First-principles data

## KCuH$_{2}$ (space group C2/c), along: 0 0 1
r2SCAN meta-GGA results
theoretical tensile strength: 12.5 GPa
strain at ultimate tensile strength (UTS): 16 %